Computed values

According to HSE06, CaKO8ReW (I-4) (temperature: 300) has a HSE06-BTE average κ_lat at 300 K with no isotope scattering of 0.67 W/(m K), a four-phonon scattering rate normalized to the total rate for heat-carrying phonons at 300 K (BTE at the HSE06 level) of 23.2 % and a phonon mean free path at 50% cumulative lattice thermal conductivity at 300 K (BTE, HSE06) of 2.3 nm.
According to r²SCAN, the (210) PbZn11 surface (I41/amd) has a work function of 4.05 eV.
At the r²SCAN level, B2CTa2 (R-3m) shows a logarithmic moment ω_log of the Eliashberg spectral function at the r2SCAN level of 25.4 meV, an intrinsic London penetration depth calculated with r²SCAN of 39 nm, a r2SCAN superconducting coherence length in the clean limit of 99 nm, a relative width of the superconducting gap distribution on the Fermi surface (r2SCAN functional) of 35 %, a λep⟨(ħω)²⟩ with the r²SCAN functional of 1284 meV² and a thermodynamic critical field Hc at 0 K of 65 mT.
According to HSE06, Al2As4SnZn (Pmn21) has a calculated Eg (direct) of 1.59 eV and a calculated band gap with SOC of 1.38 eV.
According to PBEsol, BeNb5Si2 (I4/mcm) has a net spin moment of 0.00 μ_B/atom.
According to r²SCAN, the (10-12) surface of Ta5Nb2 (P6/mmm) has a γ_surf of 2.43 J/m2.
According to at 0 K, r2SCAN+rVV10, AlSbSe (Pm) has a largest component of the clamped Pockels tensor of 1.62 pm/V, a largest n³r at constant strain of 23.3 pm/V and a clamped n³r/ε in the optimal direction (ε parallel to the applied field) of 3.66 pm/V.
According to PBEsol, the (10-10) surface of Ta3AsSe2 (P-62m) has a work function of 3.84 eV.